DFT results

crystal & space group & case & theory & remark & result \\
\hline
MnSn3 & Cmce & - & r2SCAN with spin–orbit coupling & - & orbital moments (spins along b, Mn) 0.029 μB; orbital moments (spins along c, Mn) 0.025 μB \\
Sn$_{6}$Au$_{2}$Pt & P$\bar{3}$1m & 197Au Mössbauer effect & r²SCAN & - & quadrupole splitting (Au) -0.41 mm/s; field gradient Vzz (Au) -3.90 ×10²¹ V/m²; field gradient's asymmetry (Au) 0.00 \\
V$_{2}$AgO$_{6}$ & P$\bar{1}$ & - & r²SCAN & - & rms displacement at 298 K (O, a) 0.091 Å; rms displacement at 298 K (O, b) 0.087 Å; rms displacement at 298 K (O, c) 0.088 Å \\
Au$_{2}$Fe & I4/mmm & 197Au Mössbauer effect & r²SCAN & - & quadrupole splitting (Au) 0.33 mm/s; field gradient Vzz (Au) 3.10 ×10²¹ V/m²; field gradient's asymmetry (Au) 0.00 \\
MnSbO$_{4}$ & I4$_{1}$md & - & r2SCAN+U & - & bulk over shear modulus 2.42; longitudinal sound speed 7.20 km/s; transverse sound speed 3.72 km/s; mean sound speed 4.16 km/s; Debye temperature 557 K; minimum lattice thermal conductivity 1.6 W/(m K) \\
Pt$_{9}$Cr$_{2}$Ge & P4/mmm & - & r2SCAN with spin–orbit coupling & - & magnetic anisotropy constant -0.26 MJ/m³; magnetic anisotropy energy -0.15 meV per magnetic atom \\
Mg$_{3}$Sc$_{2}$La & P4/mmm & - & r²SCAN & - & Curie Weiss temperature -7.4 K \\
rhombohedral LaAlO3 & R-3c & Ca on La's site next to a vacancy of Al & r²SCAN & the host may rearrange around Ca_La–v_Al(0); a level of Ca_La–v_Al may be missing & metastable transition level above valence band (0/-1) 0.62 eV \\
NiMg$_{14}$CuO$_{16}$ & Pmmm & - & r²SCAN & - & Curie Weiss temperature -242 K \\
rutile SnO$_{2}$ & P4$_{2}$/mnm & interstitial Si & r2SCAN with HSE06 band edges & further charges may be stable & transition level above valence band (+1/0) 2.81 eV \\
Mn$_{3}$YB$_{2}$ & P6/mmm & - & r2SCAN with spin–orbit coupling & - & orbital moments (spins along c, Y) 0.003 μB; orbital moments (spins along c, Mn) 0.011 μB; orbital moments (spins along a, Y) -0.002 μB; orbital moments (spins along a, Mn) 0.008 μB \\
Nb2Mn3Ru & C2 & - & r²SCAN & - & mean Bader basin volume (Nb) 15.7 Å³; mean Bader basin volume (Mn) 12.9 Å³; mean Bader basin volume (Ru) 18.9 Å³ \\
Zn$_{7}$Co$_{5}$La & Imm2 & - & r2SCAN with spin–orbit coupling & - & orbital moments (spins along c, La) -0.005 μB \\
GaInZnTe$_{2}$Se$_{2}$ & C2 & - & r2SCAN+rVV10 & - & rms displacement at 298 K (Ga, a) 0.111 Å; rms displacement at 298 K (Ga, b) 0.106 Å; rms displacement at 298 K (Ga, c) 0.121 Å; rms displacement at 298 K (Te, a) 0.110 Å; rms displacement at 298 K (Te, b) 0.114 Å; rms displacement at 298 K (Te, c) 0.110 Å \\
Zn$_{3}$Au$_{2}$Ca$_{3}$ & Cmcm & - & r²SCAN & - & field gradient Vzz (Au) 11.7 ×10²¹ V/m²; field gradient's asymmetry (Au) 0.72; quadrupole coupling size (Au) 155 MHz; highest NQR line (Au) 83.8 MHz \\
monoclinic NbAlO$_{4}$ & - & F-for-O substitution, 4i site at (0.37, 0, 0.81) & r2SCAN with HSE06 band edges & further charges may be stable & transition level below conduction band (+1/0) 0.96 eV \\
In$_{3}$Au$_{2}$IrY$_{3}$ & P$\bar{6}$2m & 193Ir Mössbauer effect & r²SCAN & - & quadrupole splitting (Ir) 2.51 mm/s; field gradient Vzz (Ir) 16.3 ×10²¹ V/m²; field gradient's asymmetry (Ir) 0.00 \\
Zn4InGaO7 & P63/mmc & - & r2SCAN with spin–orbit coupling & - & undoped conductivity over relaxation time (a, 900 K) 0.00079 ×10¹⁸ per Ω m s \\
Co$_{6}$Fe$_{5}$Si & Immm & - & r2SCAN with spin–orbit coupling & - & orbital moments (spins along c, Si) -0.003 μB; orbital moments (spins along b, Si) -0.003 μB \\
NbBa$_{2}$O$_{4}$ & P2$_{1}$/c & - & r²SCAN & - & nearest neighbours (Nb–O) 1.86 Å; nearest neighbours (Ba–O) 2.61 Å \\
SrIrSn2Ge & I4mm & - & r²SCAN & - & field gradient Vzz (Ir) -2.03 ×10²¹ V/m²; field gradient's asymmetry (Ir) 0.00 \\
OsGdSr$_{2}$O$_{6}$ & P2$_{1}$/c & - & r²SCAN & - & field gradient Vzz (Os) 1.53 ×10²¹ V/m²; field gradient's asymmetry (Os) 0.62; quadrupole coupling size (Os) 31.8 MHz; highest NQR line (Os) 16.9 MHz \\
AuPtSr$_{2}$N & P4/mmm & - & r²SCAN & - & quadrupole coupling size (Au) 132 MHz; highest NQR line (Au) 65.9 MHz; field gradient Vzz (N) 0.06 ×10²¹ V/m²; quadrupole coupling size (N) 0.031 MHz; highest NQR line (N) 0.024 MHz \\
AuIr$_{2}$La$_{2}$ & Immm & - & r²SCAN & - & field gradient's asymmetry (La) 0.58; field gradient Vzz (Ir) 31.8 ×10²¹ V/m²; field gradient's asymmetry (Ir) 0.53 \\